Task: estimate the SevenNet-l3i5 (machine-learned potential) result for AlNi2Ca (P4/mmm, tetragonal).
Answer: bulk modulus 88 GPa